Compound	Space group	Case	Functional	Remark	Result
Hf2ZnC	Cmcm	(001) surface, 6.7 Å film	r²SCAN+SOC	-	electronic DOS in a window of about ±0.2 eV centered on the Fermi energy 0.447 states/eV per atom
monoclinic Co2Mn3	C2/c	-	PBEsol+SOC	-	electronic DOS in a window of about ±0.2 eV centered on the Fermi energy 1.373 states/eV per atom
Pd4CuSn	C2/m	(100) surface, 9.0 Å film	r²SCAN	doubtful	electronic DOS in a window of about ±0.2 eV centered on the Fermi energy 0.364 states/eV per atom
rhombohedral AuCo2Sc4 (0001)	R-3m	slab thickness = 21.3 Å	r²SCAN	-	electronic DOS in a window of about ±0.2 eV centered on the Fermi energy 0.558 states/eV per atom
hexagonal Hf5In (10-10)	P-62m	slab thickness = 14.1 Å	GGA-PBEsol	-	electronic DOS in a window of about ±0.2 eV centered on the Fermi energy 1.137 states/eV per atom
cubic tellurium (Te)	Pm-3m	(001) slab, slab thickness = 6.5 Å	r²SCAN+SOC	doubtful	electronic DOS in a window of about ±0.2 eV centered on the Fermi energy 0.738 states/eV per atom
tetragonal GaRhRuTa (100)	I-4m2	slab thickness = 10.3 Å	HSE	-	electronic DOS in a window of about ±0.2 eV centered on the Fermi energy 0.413 states/eV per atom
TiMnRh2	P4/mmm	(110) surface, 4.3 Å film	GGA-PBEsol	doubtful	electronic DOS in a window of about ±0.2 eV centered on the Fermi energy 0.841 states/eV per atom; spin polarization P close to the Fermi level 18.68 %
CaCuSn	P-62m	-	GGA-PBEsol	-	electronic DOS in a window of about ±0.2 eV centered on the Fermi energy 0.425 states/eV per atom; VRH shear modulus G 36.17 GPa; E_Hill 90.75 GPa; C11 109.4 GPa; C12 37.37 GPa; C13 45.02 GPa
Mn3Sn2	-	(10-11) surface slab, approx. thickness 9 Å, Ga instead of the outermost Sn	r²SCAN	doubtful: the result may owe much to the strain of another method's geometry	electronic DOS in a window of about ±0.2 eV centered on the Fermi energy 0.786 states/eV per atom; spin polarization P close to the Fermi level -14.27 %; largest single-site spin moment (m_max) 3.439 μ_B
tetragonal Pt5Ti4Zn (101)	P4/mmm	slab thickness = 11.1 Å	r²SCAN+SOC	-	electronic DOS in a window of about ±0.2 eV centered on the Fermi energy 0.754 states/eV per atom
rhombohedral MoTa2W2 (0001)	R-3m	slab thickness = 13.7 Å	LDA	-	electronic DOS in a window of about ±0.2 eV centered on the Fermi energy 0.789 states/eV per atom
orthorhombic Al2Ti	Pmmn	-	r²SCAN	-	electronic DOS in a window of about ±0.2 eV centered on the Fermi energy 0.633 states/eV per atom
tetragonal B2CrW	I4_1md	-	MGGAC	-	electronic DOS in a window of about ±0.2 eV centered on the Fermi energy 0.399 states/eV per atom
rhombohedral C2NTa4 (11-20)	R-3m	slab thickness = 6.2 Å	BEEF-vdW	-	electronic DOS in a window of about ±0.2 eV centered on the Fermi energy 0.668 states/eV per atom
orthorhombic LaNNi2Sb (100)	Cmcm	slab thickness = 5.6 Å	HSE	-	electronic DOS in a window of about ±0.2 eV centered on the Fermi energy 0.307 states/eV per atom
monoclinic O4WY (010)	C2/c	slab thickness = 16.4 Å	LDA	-	electronic DOS in a window of about ±0.2 eV centered on the Fermi energy 0.522 states/eV per atom
orthorhombic Sn2YZn2 (001)	Cmcm	slab thickness = 8.6 Å	optPBE-vdW	-	electronic DOS in a window of about ±0.2 eV centered on the Fermi energy 0.595 states/eV per atom
monoclinic AsGaMg (001)	C2	slab thickness = 22.5 Å	rVV10	-	electronic DOS in a window of about ±0.2 eV centered on the Fermi energy 0.028 states/eV per atom
MoAl	P4/nmm	(100) surface, 8.0 Å film	r²SCAN+SOC	-	electronic DOS in a window of about ±0.2 eV centered on the Fermi energy 0.850 states/eV per atom
B2IrNi3	-	(100) surface slab, around 11 Å thick, {111} surface in the parent cubic setting, substitutional Co on the outermost Ir sites	EV93	-	electronic DOS in a window of about ±0.2 eV centered on the Fermi energy 0.547 states/eV per atom; spin polarization P close to the Fermi level -12.94 %; largest single-site spin moment (m_max) 1.368 μ_B
tetragonal Rh2YZn2 (101)	P4/mbm	slab thickness = 11.2 Å	HSE	-	electronic DOS in a window of about ±0.2 eV centered on the Fermi energy 0.296 states/eV per atom
tetragonal Ag2AuSn (100)	I-4m2	slab thickness = 6.5 Å	MS-PBEl	-	electronic DOS in a window of about ±0.2 eV centered on the Fermi energy 0.352 states/eV per atom
orthorhombic InPd2RhSn2Y3 (110)	Amm2	slab thickness = 5.3 Å	r²SCAN+SOC	-	electronic DOS in a window of about ±0.2 eV centered on the Fermi energy 0.701 states/eV per atom